First-principles data

crystal	symmetry	case	theory	remark	result
Cu	Fm-3m	N-P pair (interstitial N and P on Cu's site), 108-site supercell, 1.67 Å apart, sharing no host neighbours, N beside 4 Cu	DFT (r2SCAN)	not checked against measurements	pair binding energy (positive when binding is favorable) 0.471 eV
single Cs atom on freestanding pristine monolayer 1T-ZrS2	-	-	rev-vdW-DF2 on r²SCAN+rVV10 geometries	the same calculation in r2SCAN+rVV10 missed its lab check	binding energy at the global-minimum site with respect to the free atom, positive if bound 3.02 eV